Simulation summary

Calculations on CsRbAg4I6 [Amm2] with PBEsol yield a hole effective mass m_h* harmonically averaged over directions of 0.688 m_0.
Calculations on GaB3N2As2 [Pmm2] with GFN1-xTB (tight binding) (remark: doubtful: it relaxed to a cell whose proportions differ from the given one's by over 8%) yield a wavenumber of the lowest-lying optical phonon at the Brillouin zone centre (negative if imaginary) of -337.0 1/cm.
With PBE, we obtain for InGa3Al2N6 [P-4m2] (-1.5% biaxial strain in the (110) plane) a calculated lowest direct bandgap of 1.418 eV.
With PBEsol, we obtain for YSi₂TaO₈ [I4̄m2] a hole effective mass m_h* harmonically averaged over directions of 2.417 m_0, a Hill-averaged shear modulus G_H of 98.83 GPa, a modulus of elasticity (Hill average) of 257.3 GPa, an elastic tensor component C11 of 407.8 GPa and an elastic tensor component C12 of 61.25 GPa.
Calculations on LiYSeTe [P3m1] with PBE yield an elastic tensor component C11 of 75.59 GPa, an elastic tensor component C12 of 22.45 GPa, an elastic tensor component C13 of 10.30 GPa, an elastic tensor component C33 of 63.12 GPa and an elastic tensor component C44 of 2.53 GPa.
Calculations on InScYN₃ [Imm2] with PBEsol yield an average electron effective mass of 0.38 m_0.
With PBE, we obtain for GeSn5N8 [I-4] a calculated lowest direct bandgap of 0.273 eV.
With LAK, we obtain for LuNi2B2C [I4/mmm] (+3% biaxial strain in the (001) plane) a calculated band gap E_g of 0.00 eV. Experimentally, unstrained LuNi2B2C (I4/mmm) has a band gap of 0 eV (a metal, no gap).